First-principles data

- short-circuited W(110)/Hf$_{0.5}$Zr$_{0.5}$O$_{2}$(001)/W(110) capacitor with a polar Pca2_1 film, 8 cation layers thick, ordered alloy, bcc W strained to match the film, abrupt single-domain model, polarization referenced to cubic fluorite, top interface with all outermost cations replaced by Sc and 1/2 O removed per outermost cation, polarization pointing away from that interface: LDA on r2SCAN+rVV10 geometries (remark: not checked against measurements) internal electric field along the film normal (positive along the polarization) -1.9 MV/cm
- (001)-oriented polar orthorhombic Hf$_{0.5}$Zr$_{0.5}$O$_{2}$ (space group Pca2_1) between short-circuited oxygen-terminated RuO$_{2}$(100) electrodes, 8 cation planes thick, ordered alloy, rutile RuO2 strained to fit the film, abrupt single-domain model, polarization counted from cubic fluorite, with 1/2 N added for each outermost cation at its top interface, polarized away from the top interface: PBEsol on r2SCAN+rVV10 geometries (remark: not checked against measurements; sensitive to spin) internal electric field along the film normal (positive along the polarization) -6.8 MV/cm
- (001)-oriented polar orthorhombic Hf$_{0.5}$Zr$_{0.5}$O$_{2}$ (space group Pca2_1) between short-circuited oxygen-terminated IrO$_{2}$(100) electrodes, 8 cation planes thick, ordered alloy, rutile IrO2 strained to fit the film, abrupt single-domain model, polarization counted from cubic fluorite, with 1/2 N added for each outermost cation at its top interface, polarized away from the top interface: RPBE on r2SCAN+rVV10 geometries (remark: not checked against measurements; an electrode reconstructed) internal electric field along the film normal (positive along the polarization) -7.2 MV/cm
- a shorted capacitor of polar (Pca21) Hf0.5Zr0.5O2 (111) between Pt(111) electrodes, 6 cation planes thick, ordered alloy, fcc Pt strained to fit the film, abrupt single-domain model, polarization counted from cubic fluorite, with 1/2 O removed for each outermost cation at its top interface, polarized toward the top interface: PBEsol on r2SCAN+rVV10 geometries (remark: not checked against measurements; an electrode reconstructed) internal electric field along the film normal (positive along the polarization) -1.4 MV/cm